| Formula | Functional | Energy from the start [eV] |
|---|---|---|
| Si: silicon with 3 Si added, structure d2a00b | r2SCAN | -1.46 |